{"compound": "FrTl5F6", "space_group": "C2/m", "method": "r2SCAN", "VB1–VB2 splitting [eV]": 0.12}
{"compound": "TlMgTeI", "space_group": "P3m1", "method": "r²SCAN+rVV10", "VB1–VB2 splitting [eV]": 0.61}
{"compound": "SrPtO3", "space_group": "Cmcm", "method": "r2SCAN", "VB1–VB2 splitting [eV]": 0.30}
{"compound": "lead orthoarsenate", "space_group": "R-3m", "method": "r2SCAN", "VB1–VB2 splitting [eV]": 0.57}